Calculated properties

ruthenium monoaluminide [Pm-3m], cadmium replacing aluminum / DFT (r2SCAN) / Bader charge on Cd 0.19 e / magnetic moment on the Cd atom 0 μB / trace of the relaxation volume tensor 6.3 Å^3 / closest Cd-Ru contact 2.65 Å / closest Cd-Al contact 2.99 Å
Mo2C [Pbcn], Cd migration by the interstitial mechanism, axes a < c < b / DFT (r2SCAN) / Bader charge of Cd in the lowest-energy configuration -0.03 e / local magnetic moment on Cd in the most stable configuration 0 μB / relaxation volume in the lowest-energy state 20.5 Å^3 / shortest Cd-C distance in the lowest-energy state 2.41 Å / shortest Cd-Mo distance in the lowest-energy state 2.47 Å
Al3Sc [Pm-3m], Cd migration by the vacancy mechanism, on Al's site, paired with a vacancy of Al / DFT (r2SCAN) / Bader charge on Cd at the saddle point -0.94 e / m_Cd at the TS 0 μB / V_rel (saddle point) 8.2 Å^3 / minimum Cd-Al distance at the transition state 2.88 Å / minimum Cd-Sc distance at the transition state 2.92 Å
single Cd atom on Se-deficient freestanding monolayer 1H-MoSe2, one Se atom removed from the top surface, where it lands from below / r2SCAN+rVV10 / Bader charge on the Cd atom 0.09 e / Hirshfeld spin population of Cd, N↑ − N↓ 0.00 μB / net magnetic moment (spin) 0.0 μB / shortest cadmium–selenium distance 3.44 Å
OsAl [Pm-3m], vacancy-assisted cadmium migration, on Al's site, paired with a vacancy of Al / DFT (r2SCAN) (remark: in the lowest pair an atom of Os has filled the Al vacancy and left its own site empty) / Bader charge of Cd in the lowest-energy configuration 0.23 e / local magnetic moment on Cd in the most stable configuration 0 μB / relaxation volume in the lowest-energy state 4.3 Å^3 / shortest Cd-Os distance in the lowest-energy state 2.64 Å / shortest Cd-Al distance in the lowest-energy state 2.86 Å
zincblende cadmium(II) telluride [F-43m], arsenic replacing tellurium next to indium replacing cadmium, charge 0 / DFT (r2SCAN) / q_Bader(Cd) averaged over 3 atoms 3.3 Å from the defect center 0.58 e / q_Bader(Te) averaged over 3 atoms 3.6 Å from the defect center -0.61 e / q_Bader(Te) averaged over 5 atoms 4.8 Å from the defect center -0.60 e / q_Bader(Te) averaged over 3 atoms 5.7 Å from the defect center -0.60 e / q_Bader(Cd) averaged over 2 atoms 6.0 Å from the defect center 0.60 e
tantalum heminitride [P-31m], cadmium replacing nitrogen, the lowest of the inequivalent sites / DFT (r2SCAN) / Bader charge on Cd -1.18 e / magnetic moment on the Cd atom 0 μB / trace of the relaxation volume tensor 23.3 Å^3 / closest Cd-Ta contact 2.52 Å / closest Cd-N contact 3.15 Å
Ni2Al3 [P-3m1], vacancy-assisted cadmium migration, on Al's site, paired with a vacancy of Al / DFT (r2SCAN) / Bader charge on Cd at the saddle point -0.18 e / m_Cd at the TS 0 μB / V_rel (saddle point) 3.7 Å^3 / minimum Cd-Ni distance at the transition state 2.51 Å / minimum Cd-Al distance at the transition state 2.73 Å